First-principles data

GaMe3 adsorbed on AlN(10-10), with one NH2 on each top Al and one H on each top N, coverage 1.08 × 10¹⁴ cm⁻², molecular state
functional: r2SCAN+rVV10
shortest bond from adsorbate Ga to surface N: 2.14 Å
largest change in Ga–C bond distance upon adsorption: 0.037 Å